Task: estimate the transition-state theory on ωB97M-V//r2SCAN+rVV10 result for the etch step (*O)2Si(OH)2 + SF4(g) → (*O)2SiF(OH) + SF3(OH)(g) (SF4 replacing OH) on α-quartz SiO₂(0001) with 9.7 OH per nm², all in geminal Si(OH)2 pairs (surface unit cell of 1.44 nm²) (remark: r2SCAN+rVV10 missed its lab check on barriers).
Answer: log10(rate/s⁻¹) per free site, from the gas at 1 Torr and 25 °C -12.8, log10(rate/s⁻¹) per free site, from the gas at 1 Torr and 250 °C -7.2, log10(rate/s⁻¹) per free site, from the gas at 1 Torr and 600 °C -4.0, lg(k/s⁻¹) at 25 °C, reactant already adsorbed -6.1, lg(k/s⁻¹) at 250 °C, reactant already adsorbed 1.2 and lg(k/s⁻¹) at 600 °C, reactant already adsorbed 5.1

Task: estimate the transition-state theory on HSE06-D3(BJ)//r2SCAN+rVV10 result for the etch step (*Si)(*SiH)2SiH + H2(g) → (*SiH)2SiH2 + *SiH (H2 breaking the Si-Si back bond) on H-Si(110) surface with each top Si atom singly terminated (1.25 nm² supercell) (remark: r2SCAN+rVV10 missed its lab check on barriers).
Answer: log10(r/s⁻¹) for barrier crossing per vacant site from the gas at 1 Torr and 25 °C -40.6, log10(r/s⁻¹) for barrier crossing per vacant site from the gas at 1 Torr and 250 °C -21.2 and log10(r/s⁻¹) for barrier crossing per vacant site from the gas at 1 Torr and 600 °C -10.9